DFT results

SrPtGe2Si (I4mm)
functional: r²SCAN
unscreened plasma energy of free electrons: 5.06 eV
least unscreened plasma energy over polarisations: 4.52 eV
lowest plasmon: 14.57 eV
plasmonic quality −ε1/ε2 at 633 nm: 0.18
sunlight absorbed by an opaque piece: 42 %
daylight through a 10 nm film: 34 %

Sr2RhSi (Amm2)
functional: r²SCAN
mean Bader charge (Sr): 1.29 e
mean Bader charge (Rh): -1.88 e
mean Bader charge (Si): -0.70 e

MgInBi2 (P4/mmm)
functional: r2SCAN+rVV10
theoretical band gap with spin-orbit coupling: 0.00 eV

Pt5Al (C2/m)
functional: r²SCAN
permittivity at 633 nm (ε1): -13
permittivity at 633 nm (ε2): 22

Zr4InC2Te (P-6m2)
functional: r²SCAN
interband ε2 (0.5 eV): 43
interband ε2 (0.75 eV): 45
interband ε2 (1 eV): 35
interband ε2 (1.25 eV): 24
interband ε2 (1.5 eV): 19
interband ε2 (2 eV): 15

Pd3Cu2Au3 (Pmmm)
functional: r²SCAN
unscreened plasma energy of free electrons: 6.21 eV
least unscreened plasma energy over polarisations: 5.94 eV
plasmonic quality −ε1/ε2 at 633 nm: 0.50
sunlight absorbed by an opaque piece: 34 %
daylight through a 10 nm film: 30 %
width of hyperbolic range: 0.00 eV

SnNb4Se8 (C2/m)
functional: r2SCAN+rVV10
unscreened plasma energy of free electrons: 1.94 eV
least unscreened plasma energy over polarisations: 0.74 eV
lowest plasmon: 20.17 eV
sunlight absorbed by an opaque piece: 63 %
daylight through a 10 nm film: 33 %
width of hyperbolic range: 0.11 eV

Nb6CoRu (Pm-3)
functional: r²SCAN
mean Bader basin volume (Nb): 15.9 Å³
mean Bader basin volume (Co): 17.1 Å³
mean Bader basin volume (Ru): 21.2 Å³

BaSn2Bi (Cmcm)
functional: r2SCAN+rVV10
volume: 32.7 Å³/atom

Rb3IF8 (P6_3mc)
functional: r²SCAN
electrons per atom (filled shells, Rb 4p): 6.0
band centre from the valence band top (filled shells, Rb 4p): -8.06 eV
electrons per atom (filled shells, I 5p): 1.8
band centre from the valence band top (filled shells, I 5p): -6.87 eV
electrons per atom (filled shells, F 2p): 5.6
band centre from the valence band top (filled shells, F 2p): -3.07 eV

BaTaF7 (P2_1/m)
functional: r²SCAN
electron density of states mass: 14 m_e
effective density of conduction states at 300 K: 1.3e+21 per cm³
distance to the next conduction band: 0.00 eV
hole mass: 9.2 m_e
hole density of states mass: 8.7 m_e
effective density of valence states at 300 K: 6.4e+20 per cm³

Ca2NiPd3Sb4 (P-4m2)
functional: r²SCAN
field gradient Vzz (Ca): 0.68 ×10²¹ V/m²
field gradient's asymmetry (Ca): 0.03
quadrupole coupling size (Ca): 0.673 MHz
highest NQR line (Ca): 0.144 MHz
field gradient Vzz (Ni): -0.51 ×10²¹ V/m²
field gradient's asymmetry (Ni): 0.00